At the r²SCAN level, Th2CaCN2 (space group No. 164) shows a computed band gap volume deformation potential of 4.90 eV, a band gap pressure coefficient of -37.3 meV per GPa and a computed volume deformation potential of the minimum direct band gap of 4.90 eV.
At the r²SCAN level, Mg2CaSb2 (space group No. 164) shows a computed band gap volume deformation potential of 1.52 eV, a band gap pressure coefficient of -35.2 meV per GPa and a computed volume deformation potential of the minimum direct band gap of -1.35 eV.
At the r²SCAN+rVV10 level, Se6Br2 (space group No. 5) shows a computed band gap volume deformation potential of 0.22 eV, a band gap pressure coefficient of -18.1 meV per GPa and a computed volume deformation potential of the minimum direct band gap of 1.36 eV.
According to r²SCAN, Li3BiBrCl5 (space group P1) has a computed band gap volume deformation potential of 1.08 eV, a band gap pressure coefficient of -44.6 meV per GPa and a computed volume deformation potential of the minimum direct band gap of 0.65 eV.